formula	system	theory	remark	result
cadmium-doped 4H-SiC (P6_3mc) containing 1.3×10²¹ cm⁻³ of substitutional Cd_Si (2.78% of that sublattice)	periodically repeated neutral dopants, h site coordinated by 4 C, r2SCAN lattice constants of the pristine host, site symmetry 3m, no SOC	r2SCAN meta-GGA	not checked against measurements; another form is close in energy, and other methods may prefer it; the valence band edge is ill-defined	calculated mean energy of the lowest minority-spin impurity band in the gap (above the valence band edge) 0.13 eV; calculated bottom of the lowest minority-spin impurity band in the gap (above the valence band edge) -0.15 eV; calculated top of the lowest minority-spin impurity band in the gap (above the valence band edge) 0.34 eV; filling of the lowest minority-spin impurity band in the gap 97 %; share on Cd of the lowest minority-spin impurity band in the gap 19 %; share on Cd's neighbors of the lowest minority-spin impurity band in the gap 38 %
Zn2SnO4 (P4122) with Ta on 12.5% of the Zn sites (3.1×10²¹ cm⁻³)	periodic array of neutral dopants, site beside 6 O, at the undoped r2SCAN lattice, site symmetry 1, no spin-orbit coupling	LAK on r2SCAN geometries	not checked against measurements; its carriers are neither clearly free nor bound	calculated mean energy of the lowest minority-spin impurity band in the gap (above the valence band edge) 0.22 eV; calculated bottom of the lowest minority-spin impurity band in the gap (above the valence band edge) 0.09 eV; calculated top of the lowest minority-spin impurity band in the gap (above the valence band edge) 0.34 eV; filling of the lowest minority-spin impurity band in the gap 100 %; share on Ta of the lowest minority-spin impurity band in the gap 1 %; share on Ta's neighbors of the lowest minority-spin impurity band in the gap 10 %